Calculated properties

[r2SCAN meta-GGA] PdPt₅Zn₆ (P2/m): DOS at the Fermi level = 0.19 per eV per atom